Computed values

revPBE gives Zn substituting for Fe (next to 8 Fe) in Fe7Co (Im-3m) (14.3% Zn) a D(E) averaged from about 0.4 eV below to about 0.4 eV above E_F of 0.668 states/eV per atom, an electron spin polarization in an energy window around E_F of -15.11 %, a net spin magnetisation per cell of 16.23 Bohr magnetons and a maximum local spin moment of 2.512 Bohr magnetons.

PET-OMat-S (machine-learned potential) predicts that the (001) Mn2ZnS3 surface (Immm) (10.7 Å film) (remark: not the ground state) has an E_surf of 0.58 J/m2.

r²SCAN predicts that the (001) FeSi-type PtGa surface (7.5 Å film) has a work function φ of 4.70 eV.

PBEsol predicts that a neutral Zr vacancy (site 2 of 2) in a sheet of Zr3S4Se2 (27-atom cell) has a height difference Δz between the highest and lowest atoms of 3.110 Å, a mean radial displacement of the defect's first coordination shell (positive outward) of 0.009 Å and a maximum host-atom displacement of 0.239 Å.

PBEsol gives a neutral Na vacancy in NaCrSe2 (R-3m) (28-atom cell) a net spin magnetisation per cell of 20 Bohr magnetons and a maximum local spin moment of 2.785 Bohr magnetons.

r²SCAN predicts that Ba2SrCaTi4O12 (I4/mmm) (remark: doubtful: it includes the strain energy of another functional's geometry) has a mixing energy relative to BaSrTi2O6 and BaCaTi2O6 in the P4/mmm structure of 1.001 meV/atom.

PBE predicts that B substituting for N (site 3 of 4) in Zr8CN7 (C2/m) (7.14% B) has a D(E) averaged from about 0.4 eV below to about 0.4 eV above E_F of 0.307 states/eV per atom.

Stillinger-Weber (force field) predicts that Hg5SSe2Te2 (R3m) has a mean atomic volume of 29.6 Å^3/atom.

PBE predicts that Al2AsP (P-4m2) has a mean atomic volume of 22.1 Å^3/atom.

PBEsol gives the (0001) Mg2Pt3O8 surface (R-3m) (14.5 Å film) an E_surf of 0.70 J/m2.

r²SCAN predicts that IrO2 (Cmmm) (under +1% of biaxial strain in the (110) plane) has a D(E) averaged from about 0.4 eV below to about 0.4 eV above E_F of 0.471 states/eV per atom.

HSE06@PBE predicts that a 2D sheet of 4H-SnS2 (4 layers) (remark: doubtful) has an EA of 5.13 eV. Measurements on SnS2 (P-3m1) find an electron affinity of 4.16 eV (single crystal, 300 K, slight surface contamination, possible band bending, XPS and IPES).